Simulation summary

formula, case, functional, remark, "core-level C 1s binding-energy shift (relative to C bonded to 3 H and C in gaseous Mg(iPr-amd)2, 1.53 Å from its heavy neighbour) [eV]"
OH-terminated α-cristobalite SiO₂(101) bearing 4.9 single Si–OH groups per square nanometer, "C atom (in C16H36MgN4; bonded to 3 H and C; C-C 1.52 Å; one of 8 alike) of reacted bis(N,N'-diisopropylacetamidinato)magnesium (turned into C16H36MgN4 (with H2 from the slab, on O)), coverage = 0.61/nm2", PBEsol ΔSCF on r2SCAN+rVV10 geometries, not checked against measurements; other products may be lower, 0.44